DFT results

We ran r2SCAN on P on Ga's site in zinc-blende GaAs in F-43m (neutral) and found that its displacement of P from the lattice site is 0.00 Å.
We ran r2SCAN on the point defect P(Al) in AlAs (q = +2) and found that its displacement of P from the lattice site is 0.00 Å.